{"formula": "Ti3Nb3Ge4", "sg": "C2", "xc": "vdW-DF3-opt1", "D(E) averaged from about 0.4 eV below to about 0.4 eV above EF [states/eV per atom]": 0.468}
{"formula": "Mo", "sg": "Pm-3n", "case": "(001) surface, 10.6 Å film", "xc": "r2SCAN+SOC", "work function Φ [eV]": 4.1, "experiment": "Mo (Im-3m): work function = 4.5 eV (single crystal, (001) face, thermionic emission)"}
{"formula": "(110)-oriented cubic PdRuLa₂ surface", "sg": "Fm3̄m", "case": "slab thickness = 7.5 Å", "xc": "HSE06", "work function Φ [eV]": 3.1}
{"formula": "tetragonal Pd₅Ti₃", "sg": "P4/mmm", "case": "arsenic-on-titanium substitution (next to 10 Pd and 4 Ti), 8.33% As doping", "xc": "LDA", "D(E) averaged from about 0.4 eV below to about 0.4 eV above EF [states/eV per atom]": 0.865}
{"formula": "In5GaSe6", "sg": "P3m1", "xc": "HSE06+D3(BJ)", "theoretical maximum bandgap in the neighbourhood of the Fermi energy [eV]": 1.085, "theoretical ε(lowest unoccupied) − ε(highest occupied) [eV]": 1.085}
{"formula": "(100)-oriented tetragonal Ru₂LaGe₂ surface", "sg": "I4/mmm", "case": "slab thickness = 6.4 Å", "xc": "PBEsol", "specific surface energy [J m-2]": 2.0}
{"formula": "stannite-type ZnCu₂GeSe₄", "case": "iridium-on-copper substitution, 1/8 substitution", "xc": "HSE06", "remark": "doubtful", "net spin magnetisation per cell [Bohr magnetons]": 2, "largest local spin magnetic moment μ_spin [Bohr magnetons]": 1.028}
{"formula": "GaCr₂C MAX phase", "sg": "P6₃/mmc", "xc": "WC", "D(E) averaged from about 0.4 eV below to about 0.4 eV above EF [states/eV per atom]": 0.897}
{"formula": "rhombohedral TiCl₂", "sg": "R3m", "case": "nanosheet, 2-layer-thick film", "xc": "r2SCAN+D3(BJ)", "electron affinity [eV]": 3.4}
{"formula": "tetragonal Ag₂MgGeSe₄", "sg": "I4̄", "xc": "PET-OMat-S (machine-learned potential)", "bulk modulus K [GPa]": 45}
{"formula": "wakefieldite (VYO₄)", "xc": "WC", "formation energy [eV per atom]": -3.1}
{"formula": "tetragonal Nb₂La₂O₅S₂", "sg": "I4/mmm", "case": "neutral vacancy on the sulfur sublattice, supercell size: 33 atoms", "xc": "PBEsol", "D(E) averaged from about 0.4 eV below to about 0.4 eV above EF [states/eV per atom]": 0.355}
{"formula": "(010)-oriented orthorhombic Sn₄Ir surface", "sg": "Ccce", "case": "slab thickness = 23.0 Å", "xc": "r2SCAN", "remark": "doubtful", "D(E) averaged from about 0.2 eV below to about 0.2 eV above EF [states/eV per atom]": 0.325}
{"formula": "Sc2O2ClBr", "sg": "Pmm2", "case": "sheet, 2 layers", "xc": "r2SCAN+D3(BJ)-ATM", "theoretical direct band gap [eV]": 3.827}
{"formula": "cubic CuH₃NCl", "sg": "I2₁3", "case": "oxygen-on-chlorine substitution, 1/8 substitution", "xc": "HSE06", "theoretical maximum bandgap in the neighbourhood of the Fermi energy [eV]": 3.412, "theoretical ε(lowest unoccupied) − ε(highest occupied) [eV]": 0.000}
{"formula": "tetragonal Pb₄SSe₃", "sg": "P4/mmm", "case": "neutral selenium antisite on the lead site (next to 4 S and 2 Se), supercell size: 32 atoms", "xc": "r2SCAN", "net spin magnetisation per cell [Bohr magnetons]": 2.002, "largest local spin magnetic moment μ_spin [Bohr magnetons]": 0.695}
{"formula": "(112̄0)-oriented rhombohedral Ag₃Pt surface", "sg": "R3̄m", "case": "slab thickness = 7.0 Å", "xc": "r2SCAN+SOC", "remark": "doubtful", "D(E) averaged from about 0.2 eV below to about 0.2 eV above EF [states/eV per atom]": 0.452}
{"formula": "akimotoite (MgSiO3)", "sg": "R-3", "case": "W substituting for Mg, 1 in 14", "xc": "r2SCAN", "unit-cell parameter a [Å]": 4.733, "cell length c [Å]": 13.72, "doped-site bond distance d_avg, averaged over the 6 nearest neighbours [Å]": 2.152, "change in cell volume per atom [%]": 1.246}
{"formula": "tetragonal Na₂K₂SeTe", "sg": "P4mm", "xc": "PET-OMat-S (machine-learned potential)", "elastic modulus C44 [GPa]": 10.17, "VRH Poisson's ratio": 0.258, "longitudinal acoustic velocity (polycrystalline average) [km s⁻¹]": 3.369, "aggregate shear-wave velocity VS [km s⁻¹]": 1.924, "Debye characteristic temperature from elastic data [K]": 198.8}
{"formula": "CrSbS3", "sg": "Pnma", "case": "(001) surface, 12.5 Å film", "xc": "r2SCAN+rVV10", "largest local spin magnetic moment μ_spin [Bohr magnetons]": 2.924}
{"formula": "(100)-oriented orthorhombic CuLi₄NCl₂ surface", "sg": "Immm", "case": "slab thickness = 9.0 Å", "xc": "PBEsol+U", "electron affinity [eV]": 3.2}
{"formula": "VSn2Se6", "sg": "C2/m", "case": "sheet, 2 layers", "xc": "rev-vdW-DF2", "D(E) averaged from about 0.2 eV below to about 0.2 eV above EF [states/eV per atom]": 0.387, "DOS spin polarization near EF [%]": 41.89, "largest local spin magnetic moment μ_spin [Bohr magnetons]": 0.657}
{"formula": "monoclinic Ga₄Cu₂P₂Se₃S", "sg": "C2", "xc": "HSE06", "mean interatomic distance between selenium and its 4 nearest neighbouring atoms [Å]": 2.434, "mean interatomic distance between sulfur and its 4 nearest neighbouring atoms [Å]": 2.315}
{"formula": "tetragonal Pd₂Ti₃Hf", "sg": "P4mm", "xc": "PBEsol", "D(E) averaged from about 0.2 eV below to about 0.2 eV above EF [states/eV per atom]": 0.670, "Voigt–Reuss–Hill shear modulus [GPa]": 62.69, "Hill-averaged Young's modulus [GPa]": 165.5, "elastic modulus C11 [GPa]": 236.8, "elastic modulus C12 [GPa]": 98.63, "elastic modulus C13 [GPa]": 132.0}
{"formula": "YInSe3", "sg": "P21/m", "case": "(010) surface, 6.2 Å film", "xc": "HSE06", "theoretical energy gap [eV]": 2.4}
{"formula": "monoclinic AuPd₃Cr", "sg": "C2/c", "xc": "PBEsol", "remark": "not the ground state", "bulk modulus K [GPa]": 178}
{"formula": "Rh₅V", "case": "thin film exposing the (010) face, approximately 11 Å thick, with Ru on the outermost Rh sites", "xc": "r2SCAN", "work function Φ [eV]": 4.7}
{"formula": "pyrochlore Mn₂Sc₂O₇", "case": "titanium-on-scandium substitution, 1/8 substitution", "xc": "r2SCAN", "theoretical maximum bandgap in the neighbourhood of the Fermi energy [eV]": 1.847, "theoretical ε(lowest unoccupied) − ε(highest occupied) [eV]": 0.000}
{"formula": "BaPdAgSb2", "sg": "P4/nmm", "case": "neutral Sb-on-Ag antisite, 30-atom cell", "xc": "r2SCAN", "D(E) averaged from about 0.4 eV below to about 0.4 eV above EF [states/eV per atom]": 0.363}
{"formula": "(001)-oriented monoclinic TaTiO₄ surface", "sg": "P2/c", "case": "slab thickness = 7.5 Å", "xc": "PBEsol", "D(E) averaged from about 0.2 eV below to about 0.2 eV above EF [states/eV per atom]": 0.461, "DOS spin polarization near EF [%]": 70.21, "largest local spin magnetic moment μ_spin [Bohr magnetons]": 0.703}
{"formula": "Ba6Pd2Zn", "sg": "P-31m", "case": "(11-20) surface, 7.9 Å film", "xc": "HISS", "remark": "doubtful: it includes the strain energy of another functional's geometry", "specific surface energy [J m-2]": 0.4}
{"formula": "wolframite-type TaGaO₄", "xc": "HSE06", "volume per atom [Å³/atom]": 11}